Simulation summary

Formula & Case & Method & Remark & Result \\
\hline
clean Si(100)-p(2×2) with buckled dimers & etch step CH3F(g) → CH3 (on 1 Si) + F (on 1 Si) (CH3F breaking its C-F bond), 1.18 nm² cell & rev-vdW-DF2//r2SCAN+rVV10 & not checked against measurements & adsorption energy before reaction (negative if bound) -0.39 eV; ΔE_rxn (separated reactants → product) -3.47 eV \\
amorphous SiO2 with 4.1 F per nm² & etch step (*O)2SiF2 + COF2(g) → (*O)SiF3 + *OCOF (COF2 breaking the Si-O back bond), at the Si that starts bonded to F at 1.56, F at 1.58, O at 1.60 and O at 1.61 Å, whose 1.61 Å bond breaks, 1.45 nm² cell & HSE06-D3(BJ)//r2SCAN+rVV10 with a CCSD(T) cluster correction & not checked against measurements; one patch of a glass that a learned potential made; one site of one small amorphous model; the surface is metastable, as it has a lower form & reactant adsorption energy (negative if bound) -0.30 eV; ΔE (separated reactants → product) -0.15 eV \\
Si₀.₅Ge₀.₅(100)-(2×1):H surface (one H per dimer atom) & reaction Si-H* + TiCl4 → Si-TiCl3* + HCl (ligand exchange on a hydrogen-ended surface), 1.22 nm² cell & RPBE//r2SCAN+rVV10 & not checked against measurements; one random arrangement of the alloy & adsorption energy before reaction (negative if bound) 0.50 eV; overall reaction energy, from separated reactants to separated products 1.51 eV; E(adsorbed products) − E(separated reactants), before desorption 1.90 eV; desorption energy of the gas-phase product -0.39 eV \\